r2SCAN gives a Zn atom (bonded to 4 O; 3.86 Å from the defect) at interstitial H (charge +1; as a hydroxyl; nearest metals Zn at 2.4 Å, In at 2.6 Å, In at 2.7 Å, In at 2.8 Å and Zn at 2.8 Å) in non-crystalline In-Zn oxide of metal composition In:Zn = 5:1 (remark: such values missed their lab check; a learned potential made the glass) a ⁶⁷Zn C_Q of 24.4 MHz and an electric-field-gradient (EFG) asymmetry η of 0.86.
TASK gives an N vacancy near the interface of SiO2 on GaN(1-100) (1.7 Å into the GaN from interface 1, at a site bonded to 4 Ga) (remark: one site in one model; one charge is only metastable; the defect moves or rebonds away from this site; its rebonding leaves an atom further out short of a bond; the same calculation in HSE06 missed its lab check) a thermodynamic charge transition level ε(+2/+1) referenced to the GaN valence band maximum of -0.16 eV.
r2SCAN gives Be migration by the vacancy mechanism in TiN [Fm-3m] (on N's site, paired with a vacancy of N) a Bader charge of Be in the lowest-energy configuration of -0.55 e, a Be magnetic moment in the lowest-energy configuration of 0 μB, a relaxation volume in the lowest-energy state of 4.5 Å3 and a d_min(Be-Ti) in the lowest-energy configuration of 2.13 angstrom.
PBEsol ΔSCF on r²SCAN+rVV10 geometries predicts that a Zr atom (bonded to H, 3 N and C, and to 2 Ru of the surface) of intact adsorbed ZrCp(NMe2)3 on bare Ru(0001) (coverage 0.99 per nm²) (remark: its lab check passed, but had no case like this; partly dissociated, with a bond stretched by over 18%; its calibration, in a metal, may not carry over; less sure for a transition metal in a compound) has a Zr 3d5/2 core-level binding energy relative to E_F (calibrated against one experimental peak) of 179.73 eV.
r2SCAN predicts that AlN (P63mc) at a doping level of 1.3×10²¹ cm⁻³ (2.78% substitution of Al by C) (neutral dopant array, unrelaxed cell (undoped r2SCAN lattice), site symmetry m, SOC off) (remark: not checked against measurements) has a theoretical C p in-gap level position (majority spin, mean) relative to the valence band maximum of 2.65 eV, a theoretical E_min − E_VBM of the majority-spin C p in-gap band of 2.57 eV, a theoretical E_top(C p, majority spin, in gap) − E_VBM of 2.69 eV, an in-gap C p-level filling (majority spin) of 100 % and a C character of the majority-spin C p level in the band gap of 49 %.
HSE06 (relaxed in HSE06) gives N_O in amorphous In-Ga-Zn-O (In:Ga:Zn = 4:1:1) (on a threefold O site with In neighbors at 2.04, 2.09 and 2.12 Å in the pristine host, Fermi energy at the conduction band edge, with respect to ½N2 and ½O2) (remark: a learned potential made the glass; not checked against measurements, and a related check on crystals missed; one site in one model) an E_f (q = +1) of 4.86 eV.
ωB97M-V//ωB97X-D3(BJ) predicts that the gas-phase dissociation WCl5(OtBu)⁺ → WCl4(OtBu) + Cl⁺ (remark: not checked against measurements; the ion is at best metastable) has a 0 K dissociation energy of 5.58 eV.
HSE06 + one-dimensional multiphonon theory predicts that the Vac_Si-O_i associate in zinc-blende Si0.5Ge0.5 (ordered alloy, total magnetic moment 1 μB for q = -1 and 0 μB for q = -2) (remark: the same atoms are lower as another defect; such values missed their lab check badly, and real capture can be far faster) has an electron capture cross-section σ_n at 300 K via direct multiphonon emission, defect charge q = -1 before capture of 2.4e-16 cm², an electron capture cross-section σ_n at 150 K via direct multiphonon emission, defect charge q = -1 before capture of 9.8e-17 cm², an electron capture cross-section σ_n at 450 K via direct multiphonon emission, defect charge q = -1 before capture of 3.2e-16 cm², an electron capture coefficient C_n at 300 K by direct multiphonon capture, initial charge state -1 of 4.9e-09 cm³/s and a local Arrhenius activation energy of the electron-capture cross-section σ_n at about 300 K, trap charge -1 before capture of 0.02 eV.
HSE06 gives Pb on Zn's site in wurtzite ZnO [P63mc] (net spin 1 μB at charge +1 and 0 μB at charge 0) (remark: such barriers missed their lab check, and real ones can be far lower) a classical e⁻ capture barrier (CCD curve crossing, q_initial = +1) of 0.05 eV, a Marcus barrier height for electron trapping at the defect with charge +1 of 0.03 eV, a height of the crossing point above the initial-state minimum in the configuration coordinate diagram, hole capture at q = 0 of 0.19 eV and a Marcus barrier for valence-band hole capture by the 0 charge state of 0.19 eV.
HSE06 gives a Si DB (N_3 back-bonds) with added F, Si3N4 on polar Al0.25Ga0.75N, near-interface (interface 2 between Al0.25Ga0.75N (N face, (000-1)) and amorphous Si3N4, 5.1 Å into the Si3N4) (remark: one site in one model; the site was built around H, so may be tight; a lower structure may be missing; not checked against measurements) a dissociation energy for release of a free F atom, defect charge q = 0 in both initial and final states of 6.49 eV, a F binding energy E_b (free-atom reference, E_F at the Al0.25Ga0.75N VBM, positive = bound) of 4.64 eV, a binding energy with respect to free atomic fluorine for a mid-gap Fermi level in Al0.25Ga0.75N (positive means favourable) of 6.49 eV and an energy cost of removing the bound F as a free atom with E_F at the conduction band edge of Al0.25Ga0.75N of 5.94 eV.
rev-vdW-DF2//r²SCAN+rVV10 gives GaMe3 adsorbed on hydroxylated tetragonal SrTiO3(001), SrO-ended, with 3.3 OH that bridge two Sr and 3.3 lattice OH per nm² (not dissociated, surface concentration 0.83E14 cm-2) (remark: not checked against measurements; the real surface's reconstruction is left out; the surface is metastable, as it has a lower form; a bond of the surface opens) an E_slab+ads − E_slab − E_ads,free of -1.46 eV.
HSE06 predicts that wz-Zn0.67Mg0.33O with a cation-site Ca concentration of 16.7% (fully relaxed, single Zn24Mg16Ca8O48 SQS) (remark: not checked against measurements) has a thickness-mode electromechanical coupling coefficient kt² of 19.8 %.
r2SCAN predicts that an O atom (bonded to 4 Ga; 2.61 Å from the defect) at an O vacancy holding one H (charge -1; as H on metal; the missing O was bonded to 3 Ga; nearest metals Ga at 1.4 Å, Ga at 1.5 Å, Ga at 2.6 Å, Ga at 2.8 Å and Ga at 3.4 Å) in Ga2O3 (amorphous) (remark: such values missed their lab check; a learned potential made the glass; the structure isn't a minimum in HSE06; metals trap two of the electrons) has a ¹⁷O NMR quadrupolar coupling parameter C_Q of 2.94 MHz and an electric-field-gradient (EFG) asymmetry η of 0.86.
r²SCAN+rVV10//rev-vdW-DF2 predicts that the reaction Mo(PhEt)2* → Mo(PhEt)* + PhEt* on Mo(110) precovered with 9.1 CO per nm² (1.75 nm² cell, PhEt: ethylbenzene) (remark: the same calculation in rev-vdW-DF2 missed its lab check on clean surfaces' barriers; includes a transfer of charge that depends on the cell, and is probably overstated; the path may rise further; only an estimate, as no saddle converged) has a reaction barrier measured from the adsorbed reactant of 0.97 eV.
harmonic transition-state theory on rev-vdW-DF2 gives RuH(PF3)(ads) → Ru(PF3)(ads) + H(ads) on RuAl(110) with mixed Al/Ru termination (remark: this method missed its lab check on barriers; a ligand is bound by another atom than usual; the barrier may be far too high, as the path may not begin at the reactant's lowest pose) a log10(k_f/s⁻¹) at 200 °C of 8.2, a log10(k_f/s⁻¹) at 300 °C of 9.2 and a log10(k_f/s⁻¹) at 400 °C of 9.9.
r²SCAN+rVV10//rev-vdW-DF2 predicts that the reaction CoCp(CO)2(g) + 4 O3(g) → Co(s) + 7 CO2(g) + 5/2 H2(g) (remark: this method missed its lab check, putting depositions too far uphill) has an electronic energy change of the reaction, ΔE of -31.98 eV, a ΔG_rxn (200 °C, each gas at 1 bar) of -34.74 eV, a ΔG_rxn (300 °C, each gas at 1 bar) of -35.27 eV and a ΔG_rxn (400 °C, each gas at 1 bar) of -35.80 eV.
r²SCAN+rVV10 predicts that the band of the O-H stretch of weakly hydrogen-bonded OH bonded to Si (one mode per cell) at the reacting site before the step O-Ru(C5H5)* + H2O → O-Ru(OH)* + CpH (earlier: RuCp2 binds at O-H and loses Cp as CpH) on hydroxylated α-cristobalite SiO2(101) (single silanols, 4.9 OH/nm²) (1.6 nm² surface cell) has an average length of the stretching bonds of 0.969 angstrom, a Cartesian harmonic force constant k coupling the two atoms along their bond of 46.7 eV/Å² and a H-bond contact distance between H and O of 2.22 angstrom.
optB88-vdW//rev-vdW-DF2 predicts that Al(CH3CH(CH2)CH3)2Cp adsorbed on Al-terminated NiAl(100) (remark: the same calculation in rev-vdW-DF2 missed its lab check; a bond is so stretched that an adsorbate may be little more than its pieces; an adsorbate's ring lies on the surface, and has nearly left its metal) has an E_form vs. Al(CH3CH(CH2)CH3)2Cp(g) of -3.08 eV and an energy of formation from Al(s), CH4(g) and H2(g) of 7.58 eV.
HISS predicts that an H interstitial near the HfO2/GaAs(110) interface (6.2 Å into the GaAs from interface 2, the lower (110) face of GaAs against HfO2, bonded to 1 As + 1 Ga at charge +1, bonded to 1 Ga at charge -1, Fermi level at the VBM of GaAs, against H2 molecules) (remark: one site in one model; its depth differs with its charge; not checked against measurements) has an E_f (q = +1) of 0.62 eV.
ωB97X-D3(BJ) gives gaseous AlCl2(iPr-amd)⁺ (doublet, cation of: dichloro(N,N'-diisopropylacetamidinato)aluminium) a Hirshfeld charge on Al of 0.48 e, a Hirshfeld partial charge on each chlorine atom of -0.17 e, a Hirshfeld partial charge of the N,N'-diisopropylacetamidinate (amd) ligand of 0.86 e, a Hirshfeld spin on Al of 0.02, a per-atom Cl Hirshfeld spin population of 0.01 and a Hirshfeld spin population on the N,N'-diisopropylacetamidinato ligand of 0.97.
r²SCAN+rVV10//rev-vdW-DF2 gives the reaction HfH(cyclo[CCHCHCHCH])Cp(NH)Cl* → HfH(cyclo[CCHCHCHCH])(NH)Cl* + (Cp)* on Hf/N-terminated HfN(100) (remark: this method puts whole depositions too far uphill) a reaction energy relative to isolated adsorbed species, without coadsorbate interactions of -0.01 eV.
DD-PBE0 on HSE06 geometries gives Tc_Al in 2H-aluminum nitride (charge -2, spin 2, about Cs symmetry, nucleus: Al with 4 N at 1.87 to 1.90 Å, 5.09 Å from the atom with the most spin, mean of 2 alike) (remark: the sign means little, as η is near 1) an aluminum-27 nuclear quadrupole coupling eQV_zz/h of -2.12 MHz.
r²SCAN ΔSCF predicts that an O atom (of a hydroxyl; neighbours Zn at 1.93 Å (which has 4 O), Zn at 1.94 Å (4 O); H at 0.980 Å; 0.98 Å from the defect) at interstitial H (charge -1; as a hydroxyl; nearest metals Zn at 2.5 Å, Zn at 2.6 Å, Zn at 2.7 Å, In at 2.9 Å and Zn at 3.2 Å) in amorphous In-Zn oxide (In:Zn = 1:1) (remark: a learned potential made the glass; it may ionize in a larger cell; metals trap two of the electrons, and in HSE06 such forms are almost never as stable as charge +1; without the cell's charged background, about 0.2 eV higher per unit of positive charge) has an O 1s core-level binding energy shift relative to the O average in the defect-free film of 0.92 eV.
r2SCAN predicts that the Ag_Cd-Cl_Te associate in sphalerite-type cadmium telluride (charge 0, atom: Ag with 3 Te at 2.71 Å, part of the defect) has a QTAIM atomic charge of Ag in the ground state of 0.14 e.
transition-state theory on rev-vdW-DF2 on r²SCAN+rVV10 geometries predicts that one N2 molecule in a-SiOₓ (x = 1.5, Si44O66 model) (remark: not checked against measurements; the glass is a bond-switching model; uncertain by an order of magnitude or more; a real film may be far more permeable; in some cells the top is approximate, as no saddle converged) has a log10 of the permeability coefficient in mol/(m·s·Pa) at infinite dilution and 25 °C, median over 5 simulation cells of -33.5, a log10 of the permeability coefficient in mol/(m·s·Pa) at infinite dilution and 200 °C, median over 5 simulation cells of -26.8, a log10 of the permeability coefficient in mol/(m·s·Pa) at infinite dilution and 400 °C, median over 5 simulation cells of -23.4 and a log10 of the permeability coefficient in mol/(m·s·Pa) at infinite dilution and 900 °C, median over 5 simulation cells of -19.8.
r²SCAN ΔSCF predicts that an O atom (neighbours Zn at 1.89 Å (which has 3 O), Zn at 1.94 Å (4 O), Zn at 1.98 Å (4 O), Zn at 2.00 Å (4 O); 3.04 Å from the defect) at an O vacancy (charge +2; the missing O was bonded to 1 In and 3 Zn; nearest metals Zn at 2.4 Å, Zn at 2.5 Å, Zn at 2.7 Å, Zn at 3.1 Å and In at 3.1 Å) in amorphous In-Zn oxide (In:Zn = 1:5) (remark: not checked against measurements; a learned potential made the glass; includes a lasting rearrangement of the glass; without the cell's charged background, about 0.2 eV higher per unit of positive charge) has an O 1s core-level binding energy shift relative to the O average in the defect-free film of 0.48 eV.
optB88-vdW on rev-vdW-DF2 geometries predicts that an ordered monolayer of the sulfonic acid C12H26O3S (R-SO3H → RSO3* + H*, R = dodecyl, H* on a surface anion) on unmodified GaN (10-10) surface (packing density 3.04 molecules/nm², 1 per supercell) (remark: not checked against measurements) has a grafting energy per molecule from the vapour onto the ungrafted surface (favourable when negative) of -5.24 eV.
r²SCAN+rVV10 gives a missing oxygen atom with 2 added fluorine atoms near the monolayer-MoS2/amorphous-HfO2 interface (1.1 Å from interface 1 on the amorphous HfO2 side) (remark: one site in one model; shallow levels aren't counted) a charge state of lowest formation energy for E_F from E_v to E_c of monolayer MoS2 of 0.00 e.
rev-vdW-DF2 gives an ordered monolayer of the carboxylic acid C7H6O2 (R-COOH → RCOO* + ½ H2, R = phenyl) on bare Re(0001) (4.36 molecules per nm², 2 per cell) (remark: this kind of calculation missed its lab check; such changes were mostly too negative; a ring has leant over, and binds through its carbons) a Φ_coated − Φ_uncoated of -1.47 eV.
HSE06 ΔSCF predicts that a Zr atom (bonded to 5 O at 1.97 to 2.81 Å; 3.9 Å from the defect's centre; 2.3 Å into the amorphous Hf0.5Zr0.5O2 from the interface) at an O vacancy (charge -2; 5.6 Å into the amorphous Hf0.5Zr0.5O2 from the interface) in a stack of all-amorphous Hf0.5Zr0.5O2-on-SiO2 stack (remark: atoms' shifts narrowly missed their lab check; one small model of the interface; includes a wider rearrangement of the stack) has an E_B − ⟨E_B⟩ for Zr 3d (average taken inside the amorphous Hf0.5Zr0.5O2 without the defect) of -2.26 eV.
r²SCAN ΔSCF on r²SCAN+rVV10 geometries predicts that an O atom (bonded to C, and to Hf of the surface) of intact adsorbed CO2 on fluorinated monoclinic HfO2(001), with 7.6 bridging F per nm² (coverage 0.95 per nm²) (remark: its lab check passed, but had no case like this; one of several forms of this termination; the surface is metastable, as it has a lower form) has a binding energy E_b of the oxygen 1s level with respect to the vacuum level of the surface without adsorbates (calibrated to one measured line) of 541.12 eV, an O 1s BE shift from the substrate signal of 4.68 eV, an initial-state O 1s chemical shift referenced to the substrate signal of 2.65 eV and a final-state (screening) contribution to the O 1s binding energy shift from the substrate line of 2.03 eV.
PBE0-D3(BJ)/SMD//B3LYP-D4 with no outer waters gives the aqueous conversion of [Hf(C6H5O3)(OH)3(H2O)] (distorted octahedral, singlet, ligand bound by 1 carbonyl O and 1 phenolic O) to [Hf(C6H5O3)(OH)3] (trigonal bipyramidal, singlet, ligand bound by 1 carbonyl O and 1 phenolic O) (balanced by liquid water; ligand, in any protonation state: maltolate) (remark: not checked against measurements) a standard free energy change ΔG° at 25 °C of 10.4 kJ mol⁻¹.